a-Si<sub>3</sub>N<sub>4</sub> with 4.3 NH<sub>2</sub>/nm² and 4.3 NH/nm², surface N atom (bonded to 4 Si; 4.0 Å below the adsorbate-free surface's top heavy atom) beside reacted NF3 (split into N2 (with N from the slab, with no bond to the surface), 2 × F (on Si) and HF (with H from the slab, with no bond to the surface)), coverage = 0.86/nm2 by r2SCAN+rVV10 (remark: one small patch, and a learned potential made the glass; the surface is metastable, as it has a lower form; other products may be lower) → d<sub>min</sub>(N–Si) 1.78 Å, longest N–Si bond length 1.92 Å
adsorbate-free Si(100) with buckled Si-Si dimers in a p(2×2) arrangement, N atom (bonded to 3 Si, and to Si of the surface) of intact adsorbed trisilylamine, coverage = 0.85/nm2 by r2SCAN+rVV10 (remark: at best metastable, as a reacted form is lower) → d<sub>min</sub>(N–Si) 1.82 Å, longest N–Si bond length 1.86 Å, N–Si bond length to the surface 1.95 Å, height h above the top non-H atom of the adsorbate-free slab 1.5 Å
clean (110)-oriented NiAl surface, N atom (in H7NSi3; bonded to 3 Si, and to Al of the surface) of reacted trisilylamine (split into H7NSi3 (on Al and Ni) and 2 × H (on Ni)), coverage = 1.08/nm2 by r2SCAN+rVV10 (remark: other products may be lower) → d<sub>min</sub>(N–Si) 1.77 Å, longest N–Si bond length 1.82 Å, N–Al bond length to the surface 2.10 Å, height h above the top non-H atom of the adsorbate-free slab 2.1 Å
OH-terminated amorphous InGaZnO<sub>4</sub> (6.9 OH nm⁻²), N atom (bonded to 3 Si; accepting an H bond from O) of intact adsorbed trisilylamine, coverage = 0.86/nm2 by r2SCAN+rVV10 (remark: one small patch, and a learned potential made the glass; the surface is metastable, as it has a lower form; at best metastable, as a reacted form is lower) → d<sub>min</sub>(N–Si) 1.72 Å, longest N–Si bond length 1.87 Å, length of the hydrogen bond accepted from oxygen, measured between H and the acceptor 1.85 Å, height h above the top non-H atom of the adsorbate-free slab 0.9 Å